First-principles data

Crystal & Symmetry & System & Method & Calculated band gap [eV] \\
\hline
tetragonal W-Pd-Ag compound WPd$_{2}$Ag & P4/mmm & (1 1 0) surface, 7.9 Å thin film & r²SCAN+D3(BJ)-ATM & 0.00 \\
tetragonal Sc-Mo-Al compound ScMo$_{2}$Al$_{4}$ & I4/mmm & (1 0 1) surface, 8.2 Å thin film & DFT-HSE06 & 0.00 \\
Ca-Pd-In-Sn compound Ca$_{2}$Pd$_{4}$InSn & - & (10$\bar{1}$0)-cut slab, thickness ≈ 8 Å, Mg substituted for the outermost Ca & HSE12s & 0.00 \\
monoclinic Ni-Zn compound Ni$_{7}$Zn$_{3}$ & C2/m & - & HISS & 0.00 \\
tetragonal C$_{2}$NZr$_{6}$ & P4$_{2}$/mnm & (0 0 1) surface, 10.0 Å thin film & DFT-HSE06 & 0.00 \\
Ir2Co & C2/m & - & DFT-HSE06 & 0.00 \\
tetragonal ordered PbS$_{0.6}$Se$_{0.4}$ & I4/mmm & - & DFT-HSE06 & 0.77 \\
tetragonal Sc$_{4}$TiN$_{5}$ (scandium titanium nitride) & I4/mmm & (1 1 0) surface, 8.8 Å thin film & DFT-HSE06 & 0.00 \\
Mg2Ag3In & P-3m1 & - & DFT (LDA) & 0.00 \\
Au2Al & - & (001) film, about 11 Å thick & DFT-HSE06 & 0.00 \\
RuNaRb2F6(110) slab & Fm-3m, no. 225 & 9.0 Å thick film & r²SCAN+D3(BJ) & 0.34 \\
orthorhombic V$_{2}$HfMoO$_{8}$ (vanadium hafnium molybdenum oxide) & Cmm2 & (0 1 0) surface, 10.0 Å thin film & DFT-HSE06 & 0.00 \\
tetragonal LaAg$_{2}$Si$_{2}$ (lanthanum silver silicide) & I4/mmm & (1 0 0) surface, 6.4 Å thin film & HSEsol & 0.00 \\
orthorhombic Ca-Mg-Zn-Cu compound CaMg$_{5}$ZnCu & Imm2 & - & DFT-HSE06 & 0.00 \\
rhombohedral SrPtO$_{3}$ (strontium platinum oxide) & R$\bar{3}$ & (11$\bar{2}$0) surface, 5.5 Å thin film & DFT-HSE06 & 0.79 \\
tetragonal CrBr$_{2}$ (chromium(II) bromide) & P4$_{2}$/mnm & (0 0 1) surface, 5.6 Å thin film & r²SCAN+rVV10 & 0.00 \\